SevenNet-0 (machine-learned potential) predicts that Rh3IrAl4 in P4/mmm, no. 123 has a lowest optical phonon frequency at Γ (imaginary shown as negative) of 60.60 cm⁻¹.

HISS predicts that Au5NiBi in P4/mmm, no. 123 has a lowest optical phonon frequency at Γ (imaginary shown as negative) of 47.35 cm⁻¹.

DFT (r2SCAN) gives ZnSiPBi in Cc, no. 9 a lowest optical phonon frequency at Γ (imaginary shown as negative) of 57.48 cm⁻¹.

PET-OMat-S (machine-learned potential) gives Ag3TiF7 in Cm, no. 8 a lowest optical phonon frequency at Γ (imaginary shown as negative) of 21.89 cm⁻¹.

SevenNet-l3i5 (machine-learned potential) gives Rh3PtCu3 in R3m, no. 160 a lowest optical phonon frequency at Γ (imaginary shown as negative) of 42.76 cm⁻¹.

r2SCAN+D3(BJ)-ATM predicts that In4SnTe4 in Pa-3 has a lowest optical phonon frequency at Γ (imaginary shown as negative) of 27.72 cm⁻¹.

MACE-MPA-0 (machine-learned potential) gives WIr2Co in Amm2, no. 38 a lowest optical phonon frequency at Γ (imaginary shown as negative) of 96.81 cm⁻¹.

DFT (PBEsol) gives Zr4N2O5 in I4cm (+2% biaxial strain in the (110) plane) a lowest optical phonon frequency at Γ (imaginary shown as negative) of 108.5 cm⁻¹, a mean clamped-ion dielectric constant of 6.598 and a polarization-averaged long-wavelength refractive index of 2.569.

MACE-MPA-0 (machine-learned potential) predicts that IrCo4Pt2 in R3m has a lowest optical phonon frequency at Γ (imaginary shown as negative) of 45.11 cm⁻¹.

PET-MAD-S 1.6 (machine-learned potential) gives Al6N3As2Sb in Cm, no. 8 a lowest optical phonon frequency at Γ (imaginary shown as negative) of 77.28 cm⁻¹.

SevenNet-l3i5 (machine-learned potential) predicts that Re5In in Cmmm, no. 65 has a lowest optical phonon frequency at Γ (imaginary shown as negative) of 42.42 cm⁻¹.

DFT (PBEsol) gives MgAl2PbO6 in R3, no. 146 a lowest optical phonon frequency at Γ (imaginary shown as negative) of 165.6 cm⁻¹, a mean clamped-ion dielectric constant of 4.654 and a polarization-averaged long-wavelength refractive index of 2.157.

SevenNet-l3i5 (machine-learned potential) predicts that Pd8CuAgIn6 in I4/mmm, no. 139 has a lowest optical phonon frequency at Γ (imaginary shown as negative) of 26.26 cm⁻¹.

vdW-DF-cx gives SiHBr3 in P63, no. 173 (at 2 GPa) a lowest optical phonon frequency at Γ (imaginary shown as negative) of 52.45 cm⁻¹.

MACE-MPA-0 (machine-learned potential) gives VNiGe in P4/nmm, no. 129 a lowest optical phonon frequency at Γ (imaginary shown as negative) of 72.57 cm⁻¹.

SevenNet-l3i5 (machine-learned potential) gives TaPd in P4/mmm a lowest optical phonon frequency at Γ (imaginary shown as negative) of 106.4 cm⁻¹.